{"compound": "La2Ti2O5S2", "space_group": "I4/mmm, no. 139", "method": "r²SCAN", "net spin moment [μB/atom]": 0.00}
{"compound": "Cs3MnO3", "space_group": "P-1, no. 2", "method": "r2SCAN+U", "net spin moment [μB/atom]": 0.00}
{"compound": "CsLiSi2Te3", "space_group": "R3, no. 146", "method": "PBEsol", "net spin moment [μB/atom]": 0.00}
{"compound": "LaLu(BO3)2", "space_group": "P21/m", "method": "r²SCAN", "net spin moment [μB/atom]": 0.00}
{"compound": "NaCaTi3NbV2Co6Sb8", "space_group": "Pm, no. 6", "method": "r²SCAN", "net spin moment [μB/atom]": 0.01}
{"compound": "NaCuIn2Te4", "space_group": "I-42m, no. 121", "method": "r²SCAN", "net spin moment [μB/atom]": 0.00}
{"compound": "TlPb6BiNiSi6O21", "space_group": "R-3, no. 148", "method": "r²SCAN", "remark": "the magnetic order is undecided", "net spin moment [μB/atom]": 0.06}
{"compound": "Sb2Se", "space_group": "P-3m1, no. 164", "method": "rev-vdW-DF2", "net spin moment [μB/atom]": 0.00}
{"compound": "Bi2SnS4", "space_group": "R-3m, no. 166", "method": "HSE06+D3", "net spin moment [μB/atom]": 0.00}
{"compound": "InGaAsP", "space_group": "R3m, no. 160", "method": "r2SCAN+rVV10", "net spin moment [μB/atom]": 0.00}
{"compound": "PrW4Si2", "space_group": "Cmmm", "method": "r²SCAN", "remark": "4f moments left out", "net spin moment [μB/atom]": 0.00}
{"compound": "Sn4Si2TeSeS6", "space_group": "P1, no. 1", "method": "r2SCAN+rVV10", "net spin moment [μB/atom]": 0.00}
{"compound": "In2TiS5", "space_group": "C2/m", "method": "r2SCAN+rVV10", "net spin moment [μB/atom]": 0.00}
{"compound": "FeBeGe", "space_group": "I4mm, no. 107", "method": "r²SCAN", "net spin moment [μB/atom]": 0.00}
{"compound": "InAlSb2", "space_group": "I-42d, no. 122", "method": "HSE06", "net spin moment [μB/atom]": 0.00}
{"compound": "TaV2O6N", "space_group": "Pa-3, no. 205", "method": "r²SCAN", "net spin moment [μB/atom]": 0.00}
{"compound": "K5Na2LiSi8", "space_group": "P2_12_12_1, no. 19", "method": "r²SCAN", "net spin moment [μB/atom]": 0.00}
{"compound": "Ti3AgN", "space_group": "Pm-3m, no. 221", "method": "r²SCAN", "net spin moment [μB/atom]": 0.00}
{"compound": "HfCu", "space_group": "Cm, no. 8", "method": "r²SCAN", "net spin moment [μB/atom]": 0.00}
{"compound": "Ca2Mg6SnN6", "space_group": "R-3, no. 148", "method": "r²SCAN", "net spin moment [μB/atom]": 0.00}
{"compound": "Mg2Pd2GeTe", "space_group": "P-4m2", "method": "r2SCAN+rVV10", "net spin moment [μB/atom]": 0.00}
{"compound": "InZrF5", "space_group": "Cmce, no. 64", "method": "r²SCAN", "net spin moment [μB/atom]": 0.00}
{"compound": "Ti6CuCd", "space_group": "Pm-3, no. 200", "method": "r²SCAN", "net spin moment [μB/atom]": 0.00}
{"compound": "Ti6AlC4", "space_group": "Cmcm, no. 63", "method": "r²SCAN", "net spin moment [μB/atom]": 0.00}
{"compound": "NbSb3O7", "space_group": "P-1", "method": "r2SCANh", "net spin moment [μB/atom]": 0.00}
{"compound": "NiBe2", "space_group": "Fd-3m, no. 227", "method": "PBEsol", "net spin moment [μB/atom]": 0.00}
{"compound": "MgCo2MnO6", "space_group": "R3", "method": "r2SCAN+U", "net spin moment [μB/atom]": 0.00}
{"compound": "Li2Cu", "space_group": "Fmmm, no. 69", "method": "r²SCAN", "net spin moment [μB/atom]": 0.00}
{"compound": "Sc2MgC4", "space_group": "P2/m, no. 10", "method": "r²SCAN", "net spin moment [μB/atom]": 0.00}
{"compound": "Ti3B4C", "space_group": "R-3m, no. 166", "method": "r²SCAN", "net spin moment [μB/atom]": 0.00}
{"compound": "Rh4Pd5Ge", "space_group": "P4/m, no. 83", "method": "r²SCAN", "net spin moment [μB/atom]": 0.00}
{"compound": "DyRhGa5", "space_group": "P4/mmm, no. 123", "method": "r²SCAN", "remark": "4f moments left out", "net spin moment [μB/atom]": 0.00}